{"compound": "CoSi3P3 (100) surface", "space_group": "P21, No. 4", "system": "a half-occupied layer of Si termination above 2 P, Si and Si and, on the other side, a half-occupied layer of Si termination above P", "method": "r2SCAN", "mean surface energy [J/m²]": 1.48, "mean tensile surface stress averaged over directions [N/m]": 0.7}